DFT (LDA) predicts that the Au1 O1 (001) surface (space group C2/c) (10.2 Å slab) has a workfunction of 6.19 eV.
HISS gives the Al1 Fe1 Ir1 Nb1 (110) surface (space group F-43m) (6.4 Å slab) a theoretical band-gap energy of 0.00 eV.
HSE12s gives Ba1 Na2 Se4 Si1 (space group I-42m) an electron band mass of 0.42 m0.
DFT-PBEsol predicts that the Au3 V1 (110) surface (space group P4/nmm) (11.0 Å slab) has a near-Fermi-level density of states (DOS, window half-width ≈ 0.2 eV) of 0.735 states/eV per atom.
DFT-HSE06 gives ordered Pd2NiSi3.5Ge0.5 (space group Cm) (remark: doubtful: it includes the strain energy of another functional's geometry) an enthalpy of formation of -0.35 eV/atom.
DFT-HSE06 gives Te-site S in Hf5 Te4 (space group I4/m) (1/12 substitution) a near-Fermi-level density of states (DOS, window half-width ≈ 0.4 eV) of 0.458 states/eV per atom.
DFT-r2SCAN predicts that the (100) surface of YScSb (space group P4/nmm) (6.4 Å film) has a workfunction of 3.51 eV.
DFT-r2SCAN gives the In1 Mg1 N2 Ti4 (11-20) surface (space group P-6m2) (7.6 Å slab) a workfunction of 3.47 eV.